| Compound | System | Theory | Remark | Result |
|---|---|---|---|---|
| H/GaN(0001) | reaction GeH4(g) + H* → GeH3* + H2(g) (exchange with a surface group; the molecule's H atom bonds to the surface group's H atom, and the rest of the molecule stays on the surface) at a surface Ga atom, H on 3 of every 4 surface atoms, 1.05 nm² slab cell | HSE06-D3(BJ)//r2SCAN+rVV10 | not checked against measurements | energy of adsorption before reaction, with negative values for bound states -0.75 eV; E(separated products) − E(separated reactants) -0.57 eV; ΔE_rxn from the separated reactants to the adsorbed products, prior to desorption -0.81 eV; product desorption energy 0.24 eV |
| α-cristobalite SiO2(101) with 4.9 single silanols per nm² | etch step (*O)SiF3 + SF4(g) → *OSF3 + SiF4(g) (SF4 breaking the last Si-O back bond; once the site has reacted with 2 HF), 1.63 nm² cell | RPBE//r2SCAN+rVV10 | not checked against measurements | energy change on adsorption of the intact reactant (negative if bound) 0.02 eV; net energy change from isolated reactants to isolated products 0.12 eV; ΔE_rxn (separated reactants → separated products, best site found) -0.16 eV; ΔE (separated reactants → adsorbed products) 0.37 eV |
| β-Ga2O3 (010), clean surface | ligand transfer O* + SiF4 → O-SiF3* + F*, which hands F to a top Ga atom (originally bonded to 3 O), in-plane supercell area: 1.37 nm2 | ωB97M-V//r2SCAN+rVV10 | not checked against measurements; the surface is metastable, as it has a lower form | energy of adsorption before the reaction step (negative if bound) -2.14 eV; reaction energy relative to the separated reactants -2.23 eV; reaction energy from the separated reactants to the product, at the best site found -2.66 eV |
| Si(100)-(2×1), with one F on each dimer atom | etch step (*Si)2SiF2 + H2O(g) → (*Si)SiF2(OH) + *SiH (H2O breaking the Si-Si back bond; once the site has reacted with 1 F2), 1.18 nm² cell | HSE06-D3(BJ)//r2SCAN+rVV10 with a CCSD(T) cluster correction | not checked against measurements | energy change on adsorption of the intact reactant (negative if bound) -0.47 eV; product energy relative to the separated reactants -1.04 eV |
| H-terminated Si0.5Ge0.5(100)-(2×1) surface with one H per dimer atom | etch step (*Si)2(*SiH)GeH + Cl2(g) → (*Si)(*SiH)GeHCl + *SiCl (Cl2 breaking the Ge-Si back bond), initial bond lengths at one Ge site: Ge–H 1.54 Å, Ge–Si 2.40, 2.41, 2.44 Å, cell area 1.22 nm² | rev-vdW-DF2//r2SCAN+rVV10 | not checked against measurements; one random arrangement of the alloy | energy of adsorption before the reaction step (negative if bound) -0.33 eV; reaction energy from the separated reactants to the product, at the best site found -1.85 eV |
| (0001) face of beta-Si3N4 carrying 6.0 NH2 and 6.0 NH groups per square nanometer | etch step (*N)2HfF2 + H2O(g) → (*N)HfF2(OH) + *NH (H2O breaking the Hf-N back bond; once the site has reacted with 1 HF; Hf in place of the reacting Si atom; the site also has a dative bond to *NH; the site also has a dative bond to *NH2), lateral cell size: 1.50 nm² | r2SCAN+rVV10 | not checked against measurements | energy change on adsorption of the intact reactant (negative if bound) -0.68 eV; product energy relative to the separated reactants -1.01 eV |
| Ge(100)-(2×1), with one H on each dimer atom | reaction Ge-H* + ZnEt2 → Ge-ZnEt* + C2H6 (ligand exchange on a hydrogen-ended surface), 1.28 nm² cell | RPBE//r2SCAN+rVV10 | not checked against measurements | energy of adsorption before reaction, with negative values for bound states 0.47 eV; E(separated products) − E(separated reactants) -1.06 eV; ΔE_rxn from the separated reactants to the adsorbed products, prior to desorption -0.82 eV; product desorption energy -0.24 eV |
| hydroxylated α-Al2O3(0001) with 15.3 bridging OH/nm² | reaction O-H* + MoF6 → O-MoF5* + HF (first ligand exchange), 1.37 nm² simulation cell | rev-vdW-DF2//r2SCAN+rVV10 | not checked against measurements | energy of adsorption before reaction, with negative values for bound states -0.63 eV; E(separated products) − E(separated reactants) -0.67 eV; ΔE_rxn from the separated reactants to the adsorbed products, prior to desorption -1.32 eV; product desorption energy 0.65 eV |
| 4H-SiC(11-20) with H on all other sites | reaction NH3(g) → NH2* + H* (dissociative adsorption; NH2 goes to the Si atom and H to the C atom) at two bonded surface atoms (bare Si and bare C), 1.07 nm² simulation cell | ωB97M-V//r2SCAN+rVV10 | not checked against measurements | energy of adsorption before reaction, with negative values for bound states -1.59 eV; reaction energy from separated reactants to product -3.57 eV |